DFT results

## ordered ZnS0.5Te0.5 (space group P3m1, No. 156), (11-20) surface plane, thickness t = 8.1 Å
PBE+D3 results
VBM depth below vacuum: 5.46 eV

## ordered GeS0.2Te0.8 (space group Cm, No. 8), (0 1 0) surface plane, thickness t = 8.1 Å
LDA results
VBM depth below vacuum: 4.85 eV

## AlVO4 (space group I-4m2, No. 119), (1 0 0) surface plane, thickness t = 3.7 Å
PBEsol+U results
VBM depth below vacuum: 7.80 eV

## hexagonal diamond Si (space group P63/mmc), (10-11) surface, 10.3 Å film, hydrogen-capped
HSE06@PBE results
VBM depth below vacuum: 4.98 eV

## ordered In0.75Ga0.25Te (space group I-42m, No. 121), (1 0 0) surface plane, thickness t = 4.1 Å
r2SCAN results
VBM depth below vacuum: 4.92 eV

## In2NAs (space group R3m, No. 160), (11-20) surface plane, thickness t = 3.9 Å
WC results
VBM depth below vacuum: 5.13 eV

## monoclinic InTaO4, (0 0 1) surface plane, thickness t = 10.3 Å
r2SCAN+rVV10 results
VBM depth below vacuum: 7.05 eV

## SiO2, (10-10) slab, ≈7-Å-thick layer
r2SCAN+D3(BJ) results
VBM depth below vacuum: 7.63 eV

## w-BN (space group P63mc), (10-10) surface, 6.6 Å film
PBEsol results
VBM depth below vacuum: 5.91 eV

## Cd2PCl (space group P3m1, No. 156), (11-20) surface plane, thickness t = 8.6 Å
PBE+D3(BJ) results
VBM depth below vacuum: 5.31 eV

## Sn2GeSi3P6, isolated sheet
PBE+D3(BJ) results
remark: doubtful
VBM depth below vacuum: 5.59 eV

## β-Ag2Te (space group P21/c), (001) surface, 11.4 Å film
HSE06 results
VBM depth below vacuum: 4.41 eV